When the (103) surface plane of Ti2Au (I4/mmm) is calculated with DFT-r2SCAN, the surface energy per unit area is 1.79 J/m^2.
We ran r²SCAN+rVV10 on the (113) surface plane of W3SeS5 (Cmc2_1) (remark: may be polar) and found that its surface energy per unit area is 1.26 J/m^2.